Simulation summary

## Li₂C₂ (Cmce)
r2SCAN results
energy of formation: -0.07 eV per atom
experiment: Li2C2 (Immm): formation enthalpy = -59 kJ/mol

## Be₂TeSe (Pca2₁)
r2SCAN+rVV10 results
density: 4.75 g/cm³
energy above competing phases: 29 meV/atom
cohesive energy: 3.92 eV/atom

## Ba2ZnPoO6 (Fm-3m)
r2SCAN results
energy of formation: -1.99 eV per atom

## SrSnF6 (R-3)
r2SCAN results
shear modulus: 25 GPa
Young's modulus: 65 GPa